Calculated properties

monoclinic Co3AgCu3 (Cm) by v2-sregTM => magnetic moment 0.7 μB/atom
tetragonal MnFeCoPd (P4mm), (110) facet, 3.8-Å-thick slab by DFT (PBEsol) => magnetic moment 2.2 μB/atom
rhombohedral CoAgCu5 (R3m), (11-20) facet, 5.2-Å-thick slab by DFT (PBEsol) => magnetic moment 0.3 μB/atom
gadolinium(III) oxide, thin (0001)-oriented layer, ~12 Å thick by LDA (VWN) => magnetic moment 2.8 μB/atom
K2CuO2, thin (110)-oriented layer, approximately 11 Å thick, indexed in the unit cell of the ordered structure by HSE06 hybrid DFT => magnetic moment 0.2 μB/atom
rhombohedral PtNi6 (R-3) by DFT-LDA => magnetic moment 0.6 μB/atom
tetragonal MnCoZn2 (I4/mmm), (100) facet, 5.5-Å-thick slab by DFT-LDA => magnetic moment 1.1 μB/atom
RbCo2Se2 (I4/mmm) by DFT-LDA => magnetic moment 0.3 μB/atom
Nb2Pt, thin (101)-oriented layer, ~12 Å thick, outermost Nb replaced by V by HSE06 hybrid DFT => magnetic moment 0.2 μB/atom
monoclinic Ti2ZrMoSeS7 (Cm) by r2SCAN meta-GGA => magnetic moment 0.2 μB/atom
CaCoSb2 (P4/nmm), (100) surface, 8.5 Å film by r2SCAN meta-GGA => magnetic moment 0.5 μB/atom
Co5Ni2, thin (001)-oriented layer, thickness ≈ 11 Å, indexed as {210} in the underlying cubic cell, Ru substituted for the outermost Co by AM05 => magnetic moment 1.3 μB/atom
MgTmSn (I4/mmm), (100) surface, 4.4 Å film by DFT (PBEsol) => magnetic moment 0.4 μB/atom
tetragonal MnAl2Ga (P42/mnm) by DFT (PBEsol) => magnetic moment 0.2 μB/atom
NiFe, (110) film, about 9 Å thick ({100} on the underlying cubic axes), with Cu for the outermost Fe by DFT (PBEsol) => magnetic moment 1.1 μB/atom
tetragonal Cr5Ir (P4/mmm), (110) facet, 8.0-Å-thick slab by optB88-vdW (remark: doubtful) => magnetic moment 0.3 μB/atom
NaCl-type plutonium antimonide, (001) facet, 15.3-Å-thick slab by LDA (VWN) => magnetic moment 2.5 μB/atom
tetragonal Ni5Cu4 (I4/mmm), (001) facet, 5.2-Å-thick slab by r2SCAN meta-GGA (remark: doubtful) => magnetic moment 0.4 μB/atom
rhombohedral Mn2Fe2Co (R3m), (11-20) facet, 3.6-Å-thick slab by DFT (PBEsol) (remark: doubtful) => magnetic moment 1.1 μB/atom
Ru2Co3, thin (001)-oriented layer, thickness ≈ 13 Å, indexed as {110} in the underlying cubic cell, Cu substituted for the outermost Ru by vdW-DF-C09 => magnetic moment 0.9 μB/atom
triclinic CoSb2O3Br2 (P-1) by r2SCAN meta-GGA (remark: not the ground state) => magnetic moment 0.4 μB/atom
tetragonal HoRu2Ge2 (I4/mmm) by PBEsol+SOC => magnetic moment 0.7 μB/atom
triclinic Cu2Co2Cl6IBr (P1) by DFT-LDA => magnetic moment 0.7 μB/atom
tetragonal Hf5MnFe4 (P4/mmm), (110) facet, 6.6-Å-thick slab by r2SCAN meta-GGA => magnetic moment 0.7 μB/atom
H2MnOCl2 (Pnma), (100) surface, 8.9 Å film by r2SCAN meta-GGA => magnetic moment 0.8 μB/atom
tetragonal YMn2Si2 (I4/mmm), (100) facet, 3.8-Å-thick slab by optB86b-vdW => magnetic moment 1.0 μB/atom
trigonal TiMnCrO6 (P312) by EV93 (remark: not the ground state) => magnetic moment 0.6 μB/atom
Mn4CuS8 (F-43m), (001) surface, 13.8 Å film by r2SCAN meta-GGA (remark: not the ground state) => magnetic moment 1.0 μB/atom
Cr4Fe5 (I4/mmm), (110) surface, 11.8 Å film by DFT (PBEsol) => magnetic moment 1.1 μB/atom
tetragonal Cu2ZrF8 (I422), (101) facet, 9.4-Å-thick slab by r2SCAN meta-GGA => magnetic moment 0.2 μB/atom
tetragonal Cs2CuMnI6 (I4/mmm) by M06-SX => magnetic moment 0.4 μB/atom
cubic CrRh3 (Pm-3m), (111) facet, 6.5-Å-thick slab by r2SCAN meta-GGA => magnetic moment 0.5 μB/atom